Computed values

## YGaAl6N8 (P-42m), neutral copper interstitial, relative to the pure elements, supercell of 32 atoms
MACE-MPA-0 (machine-learned potential) results
energy of formation: 4.13 eV

## Zn2GeSiN4 (Pm), neutral N-on-Zn antisite (4-fold site), 32-atom cell, from the pure elements
r2SCAN+D3(BJ) results
energy of formation: 5.29 eV

## PdNi5Se8 (I-4m2), neutral Pd-on-Ni antisite (6-fold site), 28-atom cell, from the pure elements
optB86b-vdW results
remark: doubtful: it includes the strain energy of another functional's geometry
energy of formation: 0.24 eV

## Sn2Ge6Se7Te (Pm), neutral germanium-site vacancy (site 3 of 6), relative to the pure elements, supercell of 32 atoms
rev-vdW-DF2 results
remark: doubtful: it includes the strain energy of another functional's geometry
energy of formation: 1.72 eV

## ScPdNiGa (F-43m), neutral scandium-on-palladium antisite defect, relative to the pure elements, supercell of 32 atoms
GGA-PBEsol results
energy of formation: 1.68 eV

## PdAuIn4 (P4/mmm), neutral boron interstitial, relative to the pure elements, supercell of 24 atoms
r2SCAN+D3(BJ)-ATM results
energy of formation: 2.87 eV

## TiSnS4 (P3m1), neutral tin-site vacancy (site 2 of 2), relative to the pure elements, supercell of 36 atoms
r2SCAN+D3(BJ) results
energy of formation: 6.20 eV

## Mg2SiGeO6 (P1), neutral magnesium-site vacancy (4-fold site), relative to the pure elements, supercell of 30 atoms
r²SCAN results
energy of formation: 6.40 eV

## Ag2Zn5Al (I4/mmm), neutral silver-site vacancy, relative to the pure elements, supercell of 32 atoms
GGA-PBEsol results
energy of formation: 0.42 eV

## SrCa2WN4 (Pmn21), neutral strontium-site vacancy, relative to the pure elements, supercell of 32 atoms
DFT-LDA results
remark: doubtful: it includes the strain energy of another functional's geometry
energy of formation: 6.66 eV

## Ca2MgAu4Ga3 (P-4m2), neutral gold-on-gallium antisite defect (4-fold site), relative to the pure elements, supercell of 30 atoms
GGA-PBEsol results
energy of formation: 0.15 eV

## Na2AcYS4 (P2/m), neutral sulfur-site vacancy (next to 1 Ac, 3 Na and 2 Y), relative to the pure elements, supercell of 32 atoms
MACE-MPA-0 (machine-learned potential) results
energy of formation: 4.07 eV

## ScIn6GaN8 (C2/m), neutral N interstitial, 32-atom cell, from the pure elements
SevenNet-0 (machine-learned potential) results
energy of formation: 1.25 eV

## In2GaAl3Sb6 (Pmm2), neutral aluminum-site vacancy (site 2 of 2), relative to the pure elements, supercell of 48 atoms
GGA-PBEsol results
remark: doubtful
energy of formation: 2.07 eV

## LiAg3I4 (I-42m), neutral lithium self-interstitial, relative to the pure elements, supercell of 32 atoms
HSE results
remark: doubtful: it includes the strain energy of another functional's geometry
energy of formation: 0.77 eV

## ordered InP0.5As0.5 (Cm), neutral arsenic-site vacancy (site 3 of 4), relative to the pure elements, supercell of 32 atoms
r²SCAN results
energy of formation: 2.96 eV

## Ti2WTa2C5 (R-3m), neutral tantalum-site vacancy, relative to the pure elements, supercell of 40 atoms
r2SCAN+SOC results
energy of formation: 4.92 eV

## Bi2Sb4SeTe8 (P3m1), neutral bismuth-site vacancy (site 1 of 2), relative to the pure elements, supercell of 45 atoms
r2SCAN+D4 results
remark: doubtful: it includes the strain energy of another functional's geometry
energy of formation: 2.25 eV

## Zr3Co2Zn (P4/mmm), neutral nitrogen interstitial, relative to the pure elements, supercell of 24 atoms
HSE results
remark: doubtful: it includes the strain energy of another functional's geometry
energy of formation: -3.17 eV

## La4CoCl5 (C2/m), neutral chlorine self-interstitial, relative to the pure elements, supercell of 30 atoms
r²SCAN results
energy of formation: -3.10 eV

## Ga4Al4TeSe7 (P3m1), neutral selenium-site vacancy (site 7 of 7), relative to the pure elements, supercell of 48 atoms
rVV10 results
energy of formation: 2.80 eV

## YZr4O9 (P1), neutral O vacancy (site 2 of 9), 28-atom cell, from the pure elements
vdW-DF-cx results
remark: doubtful: it includes the strain energy of another functional's geometry
energy of formation: 5.93 eV

## CoNiInSb (Pmma), neutral cobalt-on-indium antisite defect, relative to the pure elements, supercell of 32 atoms
PET-OMat-S (machine-learned potential) results
energy of formation: 1.52 eV

## MnPdNi2 (P4/mmm), neutral manganese-site vacancy, relative to the pure elements, supercell of 32 atoms
GGA-PBEsol results
energy of formation: 2.12 eV